Computed values

When a free-standing (111) film of 6 cation layers cut from polar orthorhombic (Pca21) HfO2 (polar axis c, with 1 × (OH⁻ added on the positive face and H⁺ added on the negative face), doped with 2 Gd for Hf and 1 O vacancy per 45 Å² cell, dopants in the middle layers) is calculated with PBEsol on r²SCAN+rVV10 geometries (remark: not checked against measurements; the doped film is only metastable), the solution energy (taking up bixbyite Gd2O3 and giving off monoclinic HfO2) is 0.230 eV per Gd.